First-principles data

HSE06 gives Sc on Hf's site next to Ta on Hf's site in HfZrO4 (Pc) (polar orthorhombic phase, Hf and Zr in alternate (001) planes, charge +1, spin 1/2, about C1 symmetry, nucleus: Sc with 7 O at 2.11 to 2.42 Å, part of the defect, 2.16 Å from the atom with the most spin) (remark: transition-metal guests' couplings missed their lab check) an A(⁴⁵Sc) principal value of smallest magnitude of -14.4 MHz, a middle-magnitude principal ⁴⁵Sc HFCC of -14.7 MHz, a scandium-45 principal hyperfine parameter of greatest magnitude of -15.5 MHz and a core contribution to the ⁴⁵Sc Fermi contact term of 1.41 MHz.
r²SCAN with a full core hole predicts that an O atom (neighbours In at 2.14 Å (which has 5 O), In at 2.15 Å (5 O), In at 2.17 Å (7 O), In at 2.18 Å (6 O)) in non-crystalline In–Ga–Zn oxide with [In]:[Ga]:[Zn] = 10:1:1 (quenched sample #6, defects: none, rearranged to lower energy, broadening: 1 eV, energy calibration: measured ZnO peak) (remark: not checked against measurements; a learned potential made the glass) has an O K-edge absorption cross section at the 1st of 2 peaks of 1.37 Mb and an O K-edge absorption cross section at the 2nd of 2 peaks of 0.72 Mb.
HSE06-D3(BJ)//r²SCAN+rVV10 with a ωB97M-V cluster correction gives the etch step (*O)3Si(OH) + H2O(g) + H2O(g) → (*O)2Si(OH)2 + *OH + H2O(g) (H2O breaking the Si-O back bond, with a second H2O as the proton's relay) on α-cristobalite SiO2(101) with 4.9 NH2 per nm² (1.63 nm² cell) (remark: r2SCAN+rVV10 missed its lab check on barriers; a better way to the gas may need less; a lower path may exist; the surface is metastable, as it has a lower form) an overall energy barrier (largest increase from any state to a subsequent one, including desorption) of 1.84 eV.
r2SCAN predicts that a Si vacancy near the Si₄O₅N₂/Si(001) interface (7.7 Å into the Si from interface 1, Si coordination 4) (remark: one site in one model; a broken-symmetry spin state; the same calculation in HSE06 missed its lab check) has a thermodynamic transition level ε(0/-1) relative to the Si valence band maximum of 0.51 eV.
r2SCAN predicts that Be substituting for Si in Ni₃Si (Pm3̄m, cubic) (remark: not checked against measurements) has a dissolution energy of Be with elemental bulk Be and Si as reference states of 1.14 eV.
LDA gives polar orthorhombic (Pca21) ZrO2 with Nd on 6.25% of the cation sites and compensating vacancies on 1.56% of the O sites (clamped to the polar phase's (001) plane at 0% biaxial strain, in its own lowest orientation, one quasi-random Zr30Nd2O63 cell) (remark: not checked against measurements) a short lattice constant of the pseudocubic cell of 5.039 Å, a bpc (apc ≤ bpc ≤ cpc) of 5.069 Å and a largest of the three pseudocubic cell lengths of 5.234 Å.
r²SCAN on r²SCAN+rVV10 geometries gives intact adsorbed SiH(NMe2)3 on pristine W(110) (adsorbate coverage of 0.88 per nm²) (remark: at best metastable, as a reacted form is lower) a surface work function in the presence of the adsorbate of 3.36 eV.
PBEsol gives amorphous Ru₄₅Si₃₀N₂₅ (a-Ru₄₅Si₃₀N₂₅) (melt-and-quench method) (remark: its elements have begun to separate, so it may depend on the cell's size; not fully relaxed; a learned potential made the glass) a minimum N–N nearest-neighbour separation of 2.38 Å, a shortest N–Si nearest-neighbor distance of 1.68 Å, a shortest N–Ru nearest-neighbor distance of 1.84 Å, a minimum Si–Si nearest-neighbour separation of 2.44 Å, a shortest Si–Ru nearest-neighbor distance of 2.25 Å and a minimum Ru–Ru nearest-neighbour separation of 2.46 Å.
r²SCAN ΔSCF on r²SCAN+rVV10 geometries predicts that a surface Zn atom (bonded to 3 O, and to Cl of the adsorbate; 1.3 Å below the adsorbate-free surface's top heavy atom) beside intact adsorbed AlCl3 on hydroxylated wz-ZnO(0001) (5.6 μ-OH nm⁻²) (adsorbate coverage of 0.92 per nm²) (remark: its lab check passed, but had no case like this; the slab has an unscreened polarization field; partly dissociated, with a bond stretched by over 18%; at best metastable, as a reacted form is lower; a bond of the surface opens) has a final-state component of the Zn 2p3/2 CLS (referenced to the substrate line) of 0.08 eV.
transition-state theory with Eckart tunneling on ωB97M-V//ωB97X-D3(BJ) predicts that the ligand redistribution TiF₄(g) + In(CH₃)₃(g) → Ti(CH₃)F₃(g) + In(CH₃)₂F(g) (remark: not checked against measurements; a lower saddle may exist; overstated, as the saddle lies below the reactants) has a base-10 logarithm of the limiting high-pressure rate constant k∞ in cm³ molecule⁻¹ s⁻¹ at 100 °C of -18.2, a base-10 logarithm of the limiting high-pressure rate constant k∞ in cm³ molecule⁻¹ s⁻¹ at 200 °C of -16.3, a base-10 logarithm of the limiting high-pressure rate constant k∞ in cm³ molecule⁻¹ s⁻¹ at 300 °C of -15.6 and a base-10 logarithm of the limiting high-pressure rate constant k∞ in cm³ molecule⁻¹ s⁻¹ at 400 °C of -15.5.
r2SCAN gives an In atom (bonded to 6 O; 3.78 Å from the defect) at an O vacancy (charge 0; the missing O was bonded to 1 In and 2 Ga; nearest metals Ga at 1.7 Å, Ga at 2.0 Å, In at 2.4 Å, In at 2.9 Å and Ga at 3.7 Å) in amorphous In-Ga mixed oxide with a molar In-to-Ga ratio of 2:1 (remark: such values missed their lab check, which had only other elements; a learned potential made the glass; it may ionize in a larger cell) a C_Q(¹¹⁵In) of 219 MHz and an EFG tensor asymmetry of 0.82.
HSE06 on r²SCAN+rVV10 geometries gives polar orthorhombic (Pca21) Hf0.5Zr0.5O2 with Mg on 3.12% of the cation sites and W on 3.12% of the cation sites (stress-free, one quasi-random Hf15Zr15MgWO64 cell, uniform polarization reversal with the polar and spacer layers swapping roles) (remark: not checked against measurements; may be too low, as this method's own top may lie elsewhere; another path to the same state is lower) a switching barrier Eb of 29.8 meV per formula unit.
transition-state theory with Eckart tunneling on PBE0-D3(BJ)//ωB97X-D3(BJ) gives the gas-phase protolysis W(OH)3Br2 + H2O → W(OH)4Br + HBr (remark: the same calculation in ωB97M-V missed its lab check on rates; strong spin-orbit coupling is left out) a base-10 logarithm of the limiting high-pressure rate constant k∞ in cm³ molecule⁻¹ s⁻¹ at 100 °C of -13.1, a base-10 logarithm of the limiting high-pressure rate constant k∞ in cm³ molecule⁻¹ s⁻¹ at 200 °C of -13.2, a base-10 logarithm of the limiting high-pressure rate constant k∞ in cm³ molecule⁻¹ s⁻¹ at 300 °C of -13.4 and a base-10 logarithm of the limiting high-pressure rate constant k∞ in cm³ molecule⁻¹ s⁻¹ at 400 °C of -13.5.
r²SCAN with HSE06 band edges gives In substituting for La in hexagonal La₂O₃ (remark: such peaks were too low in GaN) an Eem (radiative h⁺ capture, initial charge -2) of 2.26 eV.
harmonic transition-state theory on RPBE//rev-vdW-DF2 predicts that the reaction Rh(acac)(cod)* → Rh(acac)* + cod* on Rh(111) precovered with 7.6 O per nm² (1.57 nm² cell, acac: acetylacetonate, cod: 1,5-cyclooctadiene) (remark: the layer has a lower arrangement that the search missed; the layer rearranges into a higher form than its reference, and a lower one may exist; the search may have missed a lower arrangement of the layer; only an estimate, as no saddle converged; may be too fast, as any rise to the separated fragments isn't counted) has a log10 of the reactive sticking coefficient at 300 °C, neglecting site blocking by the layer of -25.9.
r²SCAN with a full core hole gives an O atom (neighbours Ga at 1.88 Å (which has 5 O), Ga at 1.91 Å (5 O), Ga at 1.95 Å (5 O)) in amorphous In-Ga oxide (In:Ga = 1:5) (defect-free, quenched sample 8, 1 eV broadening, energy scale calibrated to ZnO's measured peak) (remark: such values missed their lab check; a learned potential made the glass) an O K-edge onset energy (σ = 0.25 Mb) of 532.41 eV, a center of gravity of the O K-edge absorption from 528 to 548 eV of 539.15 eV, an energy of the 1st of 3 peaks in the oxygen K-edge X-ray absorption spectrum of 534.3 eV, an O K-edge XAS peak position (peak 2 of 3) of 538.9 eV and an energy of the 3rd of 3 absorption maxima at the oxygen K edge of 541.9 eV.
optB88-vdW//rev-vdW-DF2 predicts that dissociation of adsorbed CH₃CH(CH₂)CH₃ into CH₃C(CH₂)CH₃* and H* on Al-terminated NiAl(100) (remark: the same calculation in rev-vdW-DF2 missed its lab check; the barrier may be too low, as DFT didn't follow the whole path) has an ETS − EIS, with the adsorbed reactant as initial state of 0.73 eV.
r²SCAN+rVV10//rev-vdW-DF2 predicts that Cu(dmap)2* → Cu(CH₃N(CH₃)CH₂CH(CH₂)O)(dmap)* + H* on the Al-terminated θ-CuAl₂(001) slab precovered with 2.7 adsorbed CH₃CH(CH₂)CH₃ per nm² (1.83 nm² cell, dmap: 1-dimethylamino-2-propoxide) (remark: the same calculation in rev-vdW-DF2 missed its lab check on clean surfaces' barriers; the surface itself rearranges; the layer rearranges into a higher form than its reference, and a lower one may exist; the search may have missed a lower arrangement of the layer; any barrier to entering the layer is left out) has an ETS relative to the gas-phase reactant of -2.66 eV.
HSE06 predicts that I substituting for Se in orthorhombic Sb₂Se₃ (at the 4c position, 3 × Sb at ⟨d⟩ = 2.76 Å, Δμ = 0 for every species exchanged, relative to its elemental phase) (remark: a lower state may be missing; not checked against measurements) has a defect formation energy E^f for a mid-gap Fermi level of 0.16 eV, a ground-state defect charge for EF − EV = Eg/2 of 1 e, an energy of formation for net charge +1 with the electron chemical potential at the VBM of -0.56 eV and an energy of formation for net charge -1 with the electron chemical potential at the VBM of 1.91 eV.
r²SCAN+rVV10 on rev-vdW-DF2 geometries gives an ordered monolayer of the carboxylic acid C5H10O2 (R-COOH → RCOO* + ½ H2, R = butyl) on bare β-Mo2N(001) (3.69 molecules per nm², 2 per cell) (remark: this kind of calculation missed its lab check; r2SCAN+rVV10's magnetism here may be an artefact; such changes were mostly too negative) a work function shift ΔΦ on coating of -0.96 eV.
rev-vdW-DF2//r²SCAN+rVV10 predicts that the reaction Ga-N-H* + TiCl4 → Ga-N-TiCl3* + HCl (next cycle's ligand exchange; following N-H* + GaMe3 → N-GaMe2* + CH4 and then N-GaMe2* + NH3 → N-GaMe(NH2)* + CH4 and then N-GaMe(NH2)* + NH3 → N-Ga(NH2)2* + CH4; the grafted Ga is bonded to one N and one NH2 of the surface) on β-Si3N4(0001) with 6.0 NH2 and 6.0 NH per nm² (1.50 nm² cell) (remark: r2SCAN+rVV10 missed its lab check on barriers; a higher saddle may lie on the way; the path ends above the lowest product, and the step's own rise may be far lower) has an overall energy barrier including desorption (largest rise from any state to a subsequent one) of 1.76 eV.
HSE06 gives Si on Y's site next to Zr on Y's site in cubic Y2O3 (Ia-3) (charge +1, spin 1/2, on the Y site with 6 O at a mean 2.28 Å and the Y site with 6 O at a mean 2.28 Å, about C1 symmetry, nucleus: Y with 6 O at 2.21 to 2.66 Å, 3.98 Å from the atom with the most spin) (remark: hardly checked against measurements for such a metal; this charge is never the stable one; the isotropic part lacks core polarization) an isotropic HFCC of ⁸⁹Y of -33.2 MHz and a ⁸⁹Y dipolar hyperfine coupling constant T (A∥ = A_iso + 2T) of -3.08 MHz.
detailed balance with unit sticking on rev-vdW-DF2 gives AlClI₂ adsorbed on Al-terminated D023-ZrAl₃(110) (remark: this method missed its lab check on binding energies; some starts fell apart, so it may be short-lived) a base-10 logarithm of the desorption rate constant in s⁻¹ at 200 °C of -8.7, a base-10 logarithm of the desorption rate constant in s⁻¹ at 300 °C of -4.2 and a base-10 logarithm of the desorption rate constant in s⁻¹ at 400 °C of -1.1.
r²SCAN+rVV10 gives an isolated aluminum adatom on the (110) surface of tantalum subjected to 3% tensile biaxial strain a nearest-neighbor Ta distance at the lowest-energy site of 2.60 Å, a height above the topmost atom of the clean surface at the most stable adsorption site of 1.75 Å, a Bader charge at the most stable site of 0.13 e and a magnitude of the adatom's Hirshfeld magnetic moment (spin only) at the lowest-energy site of 0.01 μB.
harmonic transition-state theory on optB88-vdW//rev-vdW-DF2 predicts that the splitting of surface-bound SiH₄ into adsorbed SiH₃ and one hydrogen adatom on the silicon-terminated (112) face of tetragonal MoSi₂ precovered with 6.5 iodine atoms per square nanometer (simulation cell of 1.24 nm² in the surface plane) (remark: the same calculation in rev-vdW-DF2 missed its lab check on clean surfaces' barriers; the surface itself rearranges; the layer rearranges into a lower form than its reference; the layer has a lower arrangement that the search missed) has a lg(k_rev/s⁻¹) at 300 °C, site-normalised, unit coverages of 6.0.
LAK on r²SCAN geometries gives a Ga atom (bonded to 4 O; 3.60 Å from the defect) at interstitial H (charge -1; as H on metal; nearest metals In at 1.7 Å, In at 3.0 Å, Ga at 3.1 Å, Ga at 3.3 Å and Ga at 3.6 Å) in non-crystalline In–Ga–Zn oxide with [In]:[Ga]:[Zn] = 2:3:1 (remark: such values missed their lab check; a learned potential made the glass; usually not the lowest form at this charge) a ⁷¹Ga quadrupolar coupling constant C_Q of -7.9 MHz.
r²SCAN with half a core hole gives an O atom (of a hydroxyl; neighbours In at 2.18 Å (which has 6 O), In at 2.20 Å (5 O), In at 2.33 Å (6 O); H at 0.971 Å; 0.97 Å from the defect) at interstitial H (charge +1; as a hydroxyl; nearest metals In at 2.7 Å, In at 2.7 Å, In at 2.8 Å, Ga at 3.1 Å and In at 3.5 Å) in amorphous In-Ga oxide (In:Ga = 3:1) (1 eV broadening, energy scale calibrated to ZnO's measured peak) (remark: not checked against measurements; a learned potential made the glass) an O K-edge absorption cross section at the 1st of 4 peaks of 1.13 Mb, an O K-edge absorption cross section at the 2nd of 4 peaks of 0.89 Mb, an O K-edge XANES intensity at the top of peak 3 of 4 (as a cross section) of 0.89 Mb and an oxygen K-edge X-ray absorption cross section at peak 4 of 4 of 0.48 Mb.
transition-state theory on RPBE//r²SCAN+rVV10 predicts that the etch step (*Ge)(*GeH)2GeF + H2O(g) → (*GeH)2GeF(OH) + *GeH (H2O breaking the Ge-Ge back bond) on slab of Ge(110) whose top-layer atoms are each capped with one H (periodic slab with a lateral area of 1.36 nm²) (remark: r2SCAN+rVV10 missed its lab check on barriers) has a log10 of the rate of passage through the TS in s⁻¹ per free site from the gas-phase reactant at 1 Torr and 25 °C of -20.6, a log10 of the rate of passage through the TS in s⁻¹ per free site from the gas-phase reactant at 1 Torr and 250 °C of -10.8 and a log10 of the rate of passage through the TS in s⁻¹ per free site from the gas-phase reactant at 1 Torr and 600 °C of -5.4.
r²SCAN with semicore states predicts that an O atom (bonded to 2 In, 1 Ga and 1 Zn at 1.95 to 2.31 Å) in non-crystalline In–Ga–Zn oxide with [In]:[Ga]:[Zn] = 1:2:1 (quenched structure 5, no defects) (remark: such values missed their lab check; a learned potential made the glass) has a ¹⁷O QCC (C_Q) of 2.15 MHz.
r2SCAN predicts that V_O–2F complex near the interface of a-HfO₂ on a-SiO₂ (d_int = 1.5 Å (in a-SiO₂, from interface #1)) (remark: one site in one model; not checked against measurements) has an E_bind(2 F) referenced to free atoms, positive for binding, q = 0 for both initial and final states of 11.63 eV, an energy required to remove 2 F as free atoms, with EF at the VBM of amorphous HfO₂ of 6.35 eV, a binding energy of 2 F relative to free atoms (positive = bound), with the Fermi level at midgap of amorphous HfO₂ of 10.79 eV and an E_bind(2 F) referenced to free atoms, positive for binding, at EF = EC of a-HfO₂ of 11.63 eV.
ωB97M-V/SMD//B3LYP-D4 gives the aqueous cleavage of the Si-O bond of Si(NHSiH3)(OSiH3)(OH)-OSiH3 (a cluster model of silicon oxynitride) by HF (3 further explicit waters, etchant at 1 mol/L, associative path) (remark: this method missed its lab check) a complexation free energy at 25 °C (reactant complex minus separated reactants) of 20.2 kJ mol⁻¹.
B3LYP-D4/C-PCM gives the third intermediate along the aqueous HF₂⁻ etching pathway of SiGe, modeled as Si-Ge bond cleavage in the Si(OH)F₂-GeH₃ cluster (3 further explicit waters, etchant at 1 mol/L, associative path; at this point: with the bond broken and a new group on the center) a d(Si–Ge) for the bond to the leaving group of 5.973 Å.